DFT results

Formula  Case  Method  Remark  Thermodynamic charge transition level ε(+2/0) referenced to the GaN valence band maximum [eV]
O on N's site with added H near the interface of Si3N4 on the polar faces of GaN  Si3N4/GaN interface 2, nitrogen-polar (000-1) orientation of the GaN, 6.0 Å into the GaN  HISS  one site in one model; the same calculation in HSE06 missed its lab check  3.09